Computed values

Within rVV10, the Ta-Mo-Ir compound TaMo5Ir2 in P-4m2, tetragonal is found to have an average DOS within approximately ±0.2 eV of the Fermi level of 1.113 states/eV per atom.

Within DFT (PBEsol), tantalum niobium nitride (TaNb3N4) in Cmm2, orthorhombic is found to have an average DOS within approximately ±0.2 eV of the Fermi level of 0.102 states/eV per atom, a VRH shear modulus G of 234.4 GPa, an E_VRH of 573.2 GPa, a Voigt-Reuss-Hill Poisson ratio ν_VRH of 0.222, a speed of sound (longitudinal, polycrystalline) of 8.084 km/s and a polycrystalline shear wave velocity of 4.830 km/s.

the Sc-Mo-Al-Ga compound Sc2MoAl2Ga in C2/m, monoclinic (+3.6% shear, axes [010] and [100]) was studied in HSE06 hybrid DFT, where its average DOS within approximately ±0.2 eV of the Fermi level equals 0.519 states/eV per atom, its E(ε) − E(0) equals 6.346 meV atom⁻¹ and its σ_shear equals 3.181 GPa.

the Ba-La-Au-Ga compound BaLaAuGa in F-43m, cubic was studied in WC, where its average DOS within approximately ±0.2 eV of the Fermi level equals 0.754 states/eV per atom and its average band velocity magnitude at E_F equals 4.694 10⁵ m/s.

Within DFT (PBEsol), Ge4Si3C in Pm, monoclinic (-1.2% (100) biaxial strain) is found to have an average DOS within approximately ±0.2 eV of the Fermi level of 0.163 states/eV per atom, an E(ε) − E(0) of 3.111 meV atom⁻¹ and an average in-plane normal stress (+ tensile, − compressive) of -2.270 GPa.

tungsten iron cobalt silicide (WFeCoSi) in F-43m, cubic (at the lattice parameters of NbFeCoSi) was studied in BEEF-vdW, where its average DOS within approximately ±0.2 eV of the Fermi level equals 0.811 states/eV per atom, its average band velocity magnitude at E_F equals 2.728 10⁵ m/s, its spin polarization P close to the Fermi level equals 13.87 % and its highest spin moment of any atom equals 1.398 Bohr magnetons.

the Nb-Mo compound NbMo in Cmmm, orthorhombic was studied in DFT (PBEsol), where its average DOS within approximately ±0.2 eV of the Fermi level equals 0.598 states/eV per atom, its average band velocity magnitude at E_F equals 7.873 10⁵ m/s, its VRH shear modulus G equals 82.39 GPa, its E_VRH equals 221.2 GPa, its Voigt-Reuss-Hill Poisson ratio ν_VRH equals 0.342 and its speed of sound (longitudinal, polycrystalline) equals 5.968 km/s.

vulcanite CuTe in Pmmn (+4.5% biaxial strain in the (001) plane, other dimensions held) was studied in rVV10 (remark: doubtful), where its average DOS within approximately ±0.2 eV of the Fermi level equals 0.496 states/eV per atom.

Within TM, cobalt silicide (Co3Si) in P6_3/mmc, hexagonal ((10-10) in-plane biaxial strain of +3%, no out-of-plane cell relaxation) is found to have an average DOS within approximately ±0.2 eV of the Fermi level of 1.058 states/eV per atom, an E(ε) − E(0) of 35.02 meV atom⁻¹ and an average in-plane normal stress (+ tensile, − compressive) of 17.13 GPa.

Within r2SCAN+D3(BJ), Sn2Ge4SiC in Fmm2, orthorhombic (under uniaxial strain of +2.4% in the [001] direction, other dimensions fixed) is found to have an average DOS within approximately ±0.2 eV of the Fermi level of 0.035 states/eV per atom.

zirconium gallium phosphide (Zr2GaP) in R-3m, rhombohedral was studied in OFR2, where its average DOS within approximately ±0.2 eV of the Fermi level equals 0.268 states/eV per atom and its average band velocity magnitude at E_F equals 3.674 10⁵ m/s.

the W-Zn compound WZn7 in Fm-3m, cubic was studied in DFT (PBEsol), where its average DOS within approximately ±0.2 eV of the Fermi level equals 0.264 states/eV per atom, its VRH shear modulus G equals 54.38 GPa, its E_VRH equals 142.6 GPa, its elastic stiffness coefficient c11 equals 169.5 GPa, its elastic stiffness coefficient c12 equals 104.3 GPa and its elastic stiffness coefficient c44 equals 76.63 GPa.

Within r2SCAN meta-GGA, Ca2Cu2PAs in P-6m2, hexagonal (-1.6% strain applied along the [1-100] axis) is found to have an average DOS within approximately ±0.2 eV of the Fermi level of 0.127 states/eV per atom, an E(ε) − E(0) of 2.625 meV atom⁻¹ and a uniaxial stress (+ tensile, − compressive) of -2.719 GPa.

the Mn-Co-Pb compound MnCo2Pb in Fm-3m, cubic was studied in DFT (PBEsol), where its average DOS within approximately ±0.2 eV of the Fermi level equals 0.377 states/eV per atom, its average band velocity magnitude at E_F equals 5.160 10⁵ m/s, its spin polarization P close to the Fermi level equals 61.32 %, its VRH shear modulus G equals 67.75 GPa, its E_VRH equals 179.8 GPa and its elastic stiffness coefficient c11 equals 229.1 GPa.

zinc tungsten fluoride (ZnWF6) in R-3, rhombohedral was studied in DFT (PBEsol), where its average DOS within approximately ±0.2 eV of the Fermi level equals 1.789 states/eV per atom.

Within r2SCAN meta-GGA, the Ru-Ga-Al compound Ru2GaAl in Fm-3m, cubic is found to have an average DOS within approximately ±0.2 eV of the Fermi level of 0.798 states/eV per atom, an average band velocity magnitude at E_F of 5.229 10⁵ m/s, a VRH shear modulus G of 112.6 GPa, an E_VRH of 289.6 GPa, an elastic stiffness coefficient c11 of 342.0 GPa and an elastic stiffness coefficient c12 of 167.7 GPa.

the Mg-Sc-Hf compound Mg3Sc4Hf in P4/mmm, tetragonal was studied in DFT (PBEsol), where its average DOS within approximately ±0.2 eV of the Fermi level equals 1.168 states/eV per atom, its VRH shear modulus G equals 32.21 GPa, its E_VRH equals 81.09 GPa, its elastic stiffness coefficient c11 equals 106.0 GPa, its elastic stiffness coefficient c12 equals 16.80 GPa and its elastic stiffness coefficient c13 equals 47.00 GPa.

Within HSE06 hybrid DFT, Zr4CN3 in R-3m is found to have an average DOS within approximately ±0.2 eV of the Fermi level of 0.255 states/eV per atom.

barium platinum arsenide (BaPt2As) in I-42d, tetragonal (at 1.5 GPa) was studied in r2SCAN meta-GGA, where its average DOS within approximately ±0.2 eV of the Fermi level equals 0.267 states/eV per atom.

Within HSE06 hybrid DFT, the Mo-Ag compound Mo3Ag in P2/m, monoclinic is found to have an average DOS within approximately ±0.2 eV of the Fermi level of 0.521 states/eV per atom and an average band velocity magnitude at E_F of 4.544 10⁵ m/s.

the Ba-La-Ag compound BaLa2Ag3 in P4/mmm, tetragonal was studied in vdW-DF2, where its average DOS within approximately ±0.2 eV of the Fermi level equals 1.102 states/eV per atom.

Within WC, Li4CuSi in P4/mmm (on the lattice of Au4CuSi) is found to have an average DOS within approximately ±0.2 eV of the Fermi level of 0.389 states/eV per atom.

L21 FeCo2Ga (+1.6% (001) biaxial strain) was studied in DFT-LDA, where its average DOS within approximately ±0.2 eV of the Fermi level equals 0.350 states/eV per atom, its average band velocity magnitude at E_F equals 5.176 10⁵ m/s, its spin polarization P close to the Fermi level equals 25.27 % and its highest spin moment of any atom equals 2.885 Bohr magnetons.

Within HSEsol+SOC, the Nb-Pt-Au compound Nb2PtAu in P4/mmm, tetragonal (remark: doubtful) is found to have an average DOS within approximately ±0.2 eV of the Fermi level of 0.404 states/eV per atom and an average band velocity magnitude at E_F of 5.386 10⁵ m/s.